DFT results

Calculations on triclinic C15H12Cl2N2O2 (space group P-1) with r²SCAN+rVV10 shifted to the HSE06 gap yield an onset of direct absorption at 1 per μm of 3.47 eV, a calculated onset above band gap of 0.00 eV, an onset of direct absorption at 10 per μm of 3.50 eV, a direct absorption at 589 nm of 0.00 per μm and an efficiency of an ideal solar cell 0.5 μm thick by direct absorption of 1.4 %.

With r²SCAN+rVV10 shifted to the HSE06 gap, we obtain for kingite (Al3(PO4)2F3·7H2O) an onset of direct absorption at 1 per μm of 8.37 eV, a calculated onset above band gap of 1.09 eV, an onset of direct absorption at 10 per μm of 9.18 eV, a direct absorption at 589 nm of 0.00 per μm and an efficiency of an ideal solar cell 0.5 μm thick by direct absorption of 0.0 %.